DFT results

[r2SCAN+rVV10] GaH4Na (space group Cmcm, no. 63): net moment = 0.00 μB/atom
[r2SCAN] Na2O3Pb2 (space group C2, no. 5): net moment = 0.00 μB/atom
[r2SCAN] AlRh2Si (space group Fm-3m, no. 225): net moment = 0.18 μB/atom
[PBEsol] Hg4Mg5Sb (space group P4/mmm, no. 123): net moment = 0.00 μB/atom
[r2SCAN] Au2Be2Si (space group I4/mmm, no. 139): net moment = 0.00 μB/atom
[r2SCAN] InSbSe2 (space group R-3m, no. 166): net moment = 0.00 μB/atom
[r2SCAN] cubic CsI3Sn: net moment = 0.00 μB/atom
[r2SCAN+U] Cr2O3 (space group Ia-3, no. 206): net moment = 1.20 μB/atom
[r2SCAN] F2HLi (space group R-3m, no. 166): net moment = 0.00 μB/atom
[PBE] C2CrSc (space group P6_3/mmc, no. 194): net moment = 0.00 μB/atom
[r2SCAN+rVV10] Ca4GeS5 (space group P2_1/m, no. 11): net moment = 0.00 μB/atom
[r2SCAN+rVV10] NbBr5 (space group P-1): net moment = 0.00 μB/atom
[r2SCAN] Cd3Mg14Sr2 (space group R-3m, no. 166): net moment = 0.00 μB/atom
[r2SCAN] B2Mg2Rh5Zn (space group P4/mbm, no. 127): net moment = 0.00 μB/atom
[r2SCAN] CoCuZr2 (space group Fm-3m, no. 225): net moment = 0.09 μB/atom
[r2SCAN] BaHO3Sc (space group Pmc2_1, no. 26): net moment = 0.00 μB/atom
[r2SCAN+rVV10] F2KNbO2 (space group Cmc2_1, no. 36): net moment = 0.00 μB/atom
[r2SCAN+rVV10] Mn3SeS2 (space group P63/mmc): net moment = 0.00 μB/atom
[r2SCAN+rVV10] GaNHF (space group P3m1): net moment = 0.00 μB/atom
[r2SCAN] MgSc3Hf4N8 (space group R-3m): net moment = 0.00 μB/atom
[r2SCAN+rVV10] Rb2SnBi2 (space group Ibam): net moment = 0.00 μB/atom
[r2SCAN] AsBiO4 (space group P4/nbm, no. 125): net moment = 0.00 μB/atom
[PBEsol] Br3OW (space group Immm, no. 71): net moment = 0.00 μB/atom
[r2SCAN+rVV10] rock-salt BaSe (space group Fm-3m, no. 225): net moment = 0.00 μB/atom